DFT (PBEsol) gives neutral Cr on the Co site in CoCr2O4 spinel (supercell of 28 atoms) a total spin magnetic moment of the cell of 35.1 μB and a largest atomic spin magnetic moment of 3.173 μB.
DFT-LDA predicts that Se replacing Br in B2 KBr (on 1 of 16 sublattice sites) has a total spin magnetic moment of the cell of 1 μB and a largest atomic spin magnetic moment of 0.817 μB.
DFT (PBE) gives a neutral missing N atom in cubic ordered Ga0.25Al0.75N [P-43m] (supercell of 32 atoms) a total spin magnetic moment of the cell of 1 μB and a largest atomic spin magnetic moment of 0.227 μB.
r2SCAN meta-GGA predicts that Bi replacing Te (site 2 of 2) in monoclinic ordered MgS0.75Te0.25 [Pm] (on 1 of 4 sublattice sites) (remark: doubtful) has a total spin magnetic moment of the cell of 0.333 μB and a largest atomic spin magnetic moment of 0.087 μB.